Simulation summary

Task: estimate the PBEsol result for trigonal Mg2Pb intermetallic (space group P-3m1).
Answer: DOS near EF (about ±0.2 eV) 0.324 states/eV per atom and ⟨vF⟩ 10.40 10⁵ m/s

As measured, Co (Fm-3m) has a mean surface energy of 1.95 J/m² (solid at melting point).
Q: What does revPBE give for the beta-Co(001) surface (t_film = 6.9 Å) (remark: doubtful: it includes the strain energy of another functional's geometry)?
A: The surface energy is 2.6 J/m2.

Q: What does PBEsol give for rhombohedral tantalum vanadium carbide (TaVC2) (space group R-3m)?
A: The DOS near EF (about ±0.2 eV) is 0.396 states/eV per atom and the ⟨vF⟩ is 5.037 10⁵ m/s.

Q: What does LDA give for a freestanding sheet of trigonal S1 Sn1 Te1 (space group P3m1) (2 monolayers)?
A: The vacuum work function is 5.0 eV.